DFT results

[HSE06 on r2SCAN geometries] amorphous In-Zn oxide (In:Zn = 1:2), Zn atom (bonded to 4 O; 2.47 Å from the defect) at interstitial H (charge -1; as a hydroxyl; nearest metals Zn at 2.3 Å, Zn at 2.4 Å, Zn at 2.5 Å, In at 2.8 Å and Zn at 3.0 Å) (remark: such values missed their lab check; a learned potential made the glass; metals trap two of the electrons, and in HSE06 such forms are almost never as stable as charge +1): C_Q (e²qQ/h) of ⁶⁷Zn = 38.9 MHz
[PBE0-D3(BJ)] gas-phase reaction Mo(SiMe3)F5 → MoF5 + SiMe3: R(Mo-Si_LG) in the reactant, LG = leaving group = 2.617 Å, total WMBO to the leaving ligand = 0.65, relaxed force constant of the breaking bond = 117 N/m, net Bader charge on the leaving group in the reactant = 0.58 e, electronic dissociation energy to unrelaxed fragments = 217 kJ/mol